Calculated properties

RPBE//r²SCAN+rVV10 gives gaseous GaF(NMe2)2 (remark: only r2SCAN+rVV10 has a lab check's verdict) an energy of dimerization per dimer, negative for a bound dimer of -1.20 eV.
RPBE//r²SCAN+rVV10 predicts that gaseous InH3 (remark: only r2SCAN+rVV10 has a lab check's verdict) has an energy of dimerization per dimer, negative for a bound dimer of -0.81 eV.
rev-vdW-DF2//r²SCAN+rVV10 gives gaseous AlH2F (remark: only r2SCAN+rVV10 has a lab check's verdict) an energy of dimerization per dimer, negative for a bound dimer of -1.78 eV.